rutile stannic oxide, defect pair of a N dopant on an O site and a N dopant on an O site (N(O)–N(O)), charge +1, spin 1/2, about C1 symmetry, nucleus: Sn with 5 O at 2.03 to 2.08 Å and 1 N at 2.13 Å, 2.13 Å from the atom with the most spin; r2SCAN on HSE06 geometries (remark: this charge is never the stable one; the isotropic part lacks core polarization); isotropic ¹¹⁹Sn hyperfine coupling a: 375 MHz; axial ¹¹⁹Sn hyperfine coupling b (A∥ = a + 2b): 9.52 MHz